First-principles data

aqueous [Zn(N2H4)(H2O)5]²⁺, octahedral, singlet, ligand bound by 1 amine N; ligand, in any protonation state: hydrazine by ωB97M-V/SMD//B3LYP-D4 with no outer waters -> Zn partial atomic charge (IAO) 1.56 e, IAO-derived net charge of bound N2H4 0.17 e, mean IAO charge of the aqua ligands 0.05 e, intrinsic atomic orbital (IAO) charge of the most positive hydrogen 0.435 e